Computed values

gaseous MgBr / PBE0-D3(BJ) / Mg-Br distance (centre to ligand): 2.363 Å / intrinsic atomic orbital charge on the central Mg: 0.85 e / Bader charge on the central Mg: 0.85 e
MeNH2 adsorbed on bare Si(100), with buckled dimers (p(2×2)), coverage 0.85 × 10¹⁴ cm⁻², molecular state / r2SCAN+rVV10 / shortest bond from adsorbate N to surface Si: 1.94 Å / largest change in C-N bond length on adsorption: 0.024 Å / largest change in C-H bond length on adsorption: -0.010 Å / largest change in N-H bond length on adsorption: 0.009 Å
wurtzite AlN with Be on 8.33% of the cation sites and Ge on 8.33% of the cation sites, stress-free, one quasi-random Al40Be4Ge4N48 cell / HSE06 (remark: this method missed its lab check) / calculated band gap (counting any defect levels): 4.73 eV
the reaction CH3CHC(O)CHCCHCHC* → CH3CHC(O)CHC* + CHCHC* on Ru(0001) / rev-vdW-DF2 (remark: this method missed its lab check) / activation barrier from the adsorbed reactant: 1.07 eV
Ir (No. 225), freestanding (100) thin film (t = 0.77 nm), 4 atomic layers thick, top surface covered by an ordered oxygen overlayer at 6.7 atoms nm⁻², T = 300 K, current ∥ [011] / PBEsol + non-self-consistent spin-orbit coupling on rescaled r2SCAN geometries (remark: not checked against measurements) / ballistic conductance per width (Fermi level shifted by -0.2 eV): 12.9 G₀/nm / ballistic conductance per width (Fermi level shifted by -0.1 eV): 12.2 G₀/nm / ballistic conductance per width (Fermi level shifted by +0.1 eV): 11.9 G₀/nm / ballistic conductance per width (Fermi level shifted by +0.2 eV): 11.7 G₀/nm
InGaZnO4 (amorphous, quench rate = 270 K/ps), O atom (of a hydroxyl; neighbours In at 2.18 Å (which has 5 O), In at 2.20 Å (5 O), Zn at 2.45 Å (4 O); H at 0.990 Å; 0.99 Å from the defect) at an O vacancy holding two H (charge +2; as one H on metal and a hydroxyl; the missing O was bonded to 2 In and 2 Ga; nearest metals Ga at 1.8 Å, In at 2.0 Å, Ga at 2.4 Å, In at 2.6 Å and In at 3.7 Å) / LAK ΔSCF on r2SCAN geometries (remark: a learned potential made the glass; without the cell's charged background, about 0.2 eV higher per unit of positive charge) / core-level O 1s binding-energy shift (relative to its element's mean in the defect-free film): 1.60 eV
the gas-phase dissociative electron attachment e⁻ + HNSi → NH⁻ + Si, parent molecule: iminosilylene / ωB97M-V//ωB97X-D3(BJ) (remark: not checked against measurements) / thermochemical threshold energy at 0 K: 6.29 eV
electron-induced dipolar dissociation of gaseous GeHI2 into H⁻ and GeI2⁺ / ωB97M-V//ωB97X-D3(BJ) (remark: not checked against measurements) / thermochemical threshold energy at 0 K: 9.69 eV
bond scission in SiH2Br2* yielding SiHBr2* + H* on hexagonal MoSi2(10-11) terminated by Si atoms / harmonic transition-state theory on rev-vdW-DF2 (remark: this method missed its lab check on barriers; the surface itself rearranges; the saddle is mainly another motion than the bond's breaking; further bonds break past the saddle) / log10 of the backward rate constant in s⁻¹ (300 °C, per site at unit coverages): 2.3
Al substituting for Ti in amorphous Ti42Si8N50, unweighted average over sites / r2SCAN (remark: not checked against measurements; a learned potential made the glass) / substitution energy (against bulk Al and bulk Ti): 1.13 eV
non-crystalline Al2SiO5, reaction Si-O + NH3 → Si-NH2 + H-O of one molecule with one Si-O bond, single reaction site chosen for low E_product, 1.6 Å bond, first shell of attacked Si: 4 O, of leaving O: 1 Si and 1 Al, θ(Si–O–Al) = 156° / transition-state theory on r2SCAN+rVV10 (remark: not checked against measurements; a learned potential made the glass; other bonds change too; the search is unsure in glasses with a metal; the highest of 3 saddles; rough, as the saddle's unstable mode wasn't resolved; a higher saddle may lie on the way; no tunnelling or back reaction) / log10 of the rate per bond in s⁻¹ (in equilibrium with the gas at 1 bar, 400 °C): -5.1 / log10 of the rate per bond in s⁻¹ (in equilibrium with the gas at 1 bar, 900 °C): -0.8
the Σ5 (210)[001] symmetric tilt grain boundary in bcc Nb / r2SCAN (remark: not checked against measurements) / work of separation: 3.57 J/m²
H-covered Si(001)-2×1, reaction GaCl3(g) + H* → GaCl2* + HCl(g) (exchange with a surface group; the two bonds swap partners) at a surface Ge atom next to Ge, 2.36 nm² cell / transition-state theory on r2SCAN+rVV10 (remark: not checked against measurements) / log10 of the rate constant of crossing the barrier in s⁻¹ (from the adsorbed state, 800 °C): 8.3 / log10 of the rate constant of crossing the barrier in s⁻¹ (from the adsorbed state, 1000 °C): 9.1
bare monoclinic HfO2(001), ordered monolayer of the thiol C2H6S (R-SH → RS* + H*, R = ethyl, H* on a surface anion), 2.53 molecules per nm², 2 per cell / optB88-vdW on rev-vdW-DF2 geometries (remark: this kind of calculation missed its lab check; such changes were mostly too negative) / change in work function on coating (the step in the vacuum level, with no band bending): -0.88 eV
initially bare TiN(111), ending in Ti, after replacing 6.5 N per nm² by 3 Cl each, reaction N(surface) + 3 HCl(g) → 3 Cl(surface) + NH3(g), 0.93 nm² surface cell / RPBE//r2SCAN+rVV10 (remark: not checked against measurements; a rebuilt layer, which a real surface needn't reach; its electronic state is in doubt; r2SCAN+rVV10's magnetism here may be an artefact; the slab may be too thin) / mean reaction energy (from zero up to this coverage): -1.79 eV / mean reaction energy (from 3.2 per nm² up to this coverage): 0.88 eV
fcc Li / r2SCAN (remark: not checked against measurements) / product ρλ of resistivity and mean free path (constant mean free path): 9.62 ×10⁻¹⁶ Ω m²
MnP-type NiSi with Cl substituted on Si sites at the (101) twin boundary, area per solute atom of 1.01 nm² / RPBE (remark: not checked against measurements; the fracture surfaces are metastable) / Rice-Wang change in the work of separation per solute atom (negative if embrittling) (solute at its most stable site on either fracture surface): -3.29 eV
low quartz (SiO2), B atom occupying a Si lattice site, N↑ − N↓ equivalent to 2 μB at q = +1 and 1 μB at q = 0, higher-lying local minimum at q = +1 / HSE06 (remark: the same atoms are lower as another defect; such values missed their lab check) / effective phonon energy (charge +1, along the +1/0 configuration coordinate): 38 meV / relaxation energy (charge 0, from the geometry of charge +1): 1.29 eV / Huang Rhys factor (charge 0, from the geometry of charge +1): 36 / effective phonon energy (charge 0, along the +1/0 configuration coordinate): 29 meV
surface dissociation step SiHCl* + * → SiCl* + H* on Co/Si-terminated CoSi2(110) / rev-vdW-DF2 (remark: not checked against measurements) / reaction energy (each species adsorbed separately): -0.46 eV
heavily boron-doped SiGe (F-43m, 1.5×10²¹ dopant atoms/cm³ on 6.25% of the silicon sites), ordered alloy, neutral dopants in a periodic supercell, undoped r2SCAN lattice parameters, without SOC / HSE06 on r2SCAN geometries (remark: this method missed its lab check) / optical effective mass of the holes: 0.348 m_e / unscreened plasma energy: 2.41 eV
hafnon (HfSiO4), defect pair of a P atom occupying a Si lattice site and an interstitial H atom, charge 0, Cs symmetry, local vibrational mode: the 5th highest of 6, in a phonon gap / r2SCAN (remark: its lab check passed, but had no case like this) / isotope shift of the harmonic wavenumber (D in place of the defect's H): -51.5 cm-1 / harmonic H/D wavenumber ratio (D in place of the defect's H): 1.066
SiO2 on Si0.75Ge0.25(001) strained to Si, O atom (bonded to 1 H at 0.96 Å and 1 Si at 1.61 Å with an angle of 121°; 5.3 Å into the amorphous SiO2 from the interface) in a stack / PBEsol ΔSCF on HSE06 geometries (remark: atoms' shifts narrowly missed their lab check; one small model of the interface; the alloy is an ordered stand-in) / core-level O 1s binding-energy shift (relative to the mean line inside the amorphous SiO2): -0.23 eV / initial-state part of the O 1s shift (relative to the mean line inside the amorphous SiO2): -0.58 eV / final-state (screening) part of the O 1s shift (relative to the mean line inside the amorphous SiO2): 0.35 eV
reaction Sn(OH)(g) → Sn(g) + OH(g) / CCSD(T)//ωB97X-D3(BJ) (remark: not checked against measurements; an atom's spin-orbit lowering may be too small) / bond dissociation energy at 0 K: 3.72 eV
reaction of the HF2⁻ ion with Si(GeH3)2(OH)-H (a cluster model of SiGe) in water that breaks the Si-H bond, 1 M etchant, 3 more waters treated explicitly, associative channel / ωB97M-V/C-PCM//B3LYP-D4 (remark: this method missed its lab check) / Gibbs energy barrier at 25 °C (largest rise from the reactants or any minimum reached first): 73.9 kJ/mol / log10 of the Eyring rate per bond in s⁻¹ (25 °C, 1 mol/L of etchant): -0.2